Simulation summary

Mg2SnPbS2Se2 (Cm)
functional: r2SCAN+rVV10+SOC
volume: 22.8 Å^3/atom

CsLi2P (Pmmn)
functional: PBEsol
ΔE_f: -0.55 eV per atom

Ca3SeC3 (Cmmm)
functional: HSE06
volume: 21.1 Å^3/atom

PtAg3 (Pm-3m), [001] axis strained uniaxially by -1%
functional: WC
computed E_gap: 0.00 eV

InGa3AlN5 (R3m), (0001)-plane biaxial strain: +1.6%
functional: PBEsol
remark: without LO-TO splitting
maximum zone-center phonon frequency (no LO-TO splitting): 751 cm^-1

CsBa2TaO5 (Immm)
functional: PBEsol
lowest zone-centre optic mode frequency (negative when imaginary): 59.46 cm^-1
⟨ε_∞⟩: 4.370
static refractive index n(0) averaged over directions: 2.090

CsRbMg2As2 (P4mm)
functional: PET-OMAD-S (machine-learned potential)
C44: 10.40 GPa
Poisson's ratio (Voigt–Reuss–Hill average): 0.226
aggregate compressional wave velocity V_P: 3.275 km/s
transverse elastic wave velocity in the polycrystal: 1.948 km/s
Debye characteristic temperature from elastic data: 208.7 K

BaCuSn3 (I4mm), (100)-plane biaxial strain: +0.5%
functional: r²SCAN
DOS near E_F (about ±0.2 eV): 0.241 states/eV per atom
energy relative to the unstrained structure: 0.324 meV/atom
direction-averaged in-plane stress σ_ip (positive for tension): 0.335 GPa